NH2/NH-terminated β-Si3N4(0001) with 6.0 NH2 nm⁻² and 6.0 NH nm⁻², surface N atom (bonded to 2 H and Si, and to Hf of the adsorbate; donating an H bond to N; level with the adsorbate-free surface's top heavy atom) beside the adsorbed product of the step Hf-N-H* + SiH2I2 → Hf-N-SiH2I* + HI (earlier: HfCl4 binds at N-H and loses Cl as HCl, then NH3 replaces the grafted group's Cl with NH2, releasing HCl (three times)), coverage 0.67 per nm² / r²SCAN ΔSCF on r²SCAN+rVV10 geometries (remark: its lab check passed, but had no case like this; the product may have lower forms) / core-level N 1s binding energy (from the vacuum level of the adsorbate-free surface, calibrated to one measured line): 401.76 eV / core-level N 1s binding-energy shift (relative to the substrate's own line): 1.34 eV / initial-state part of the N 1s shift (relative to the substrate's own line): 0.65 eV / final-state (screening) part of the N 1s shift (relative to the substrate's own line): 0.69 eV
α-quartz SiO2(0001) with 9.7 geminal silanols per nm², N atom (in C11H25HfN3; bonded to 2 C and Hf) of reacted HfCp(NMe2)3 (turned into C11H25HfN3 (with H2 from the slab, on O)), coverage 0.70 per nm² / r²SCAN ΔSCF on r²SCAN+rVV10 geometries (remark: its lab check passed, but had no case like this; other products may be lower) / core-level N 1s binding energy (from the vacuum level of the adsorbate-free surface, calibrated to one measured line): 403.95 eV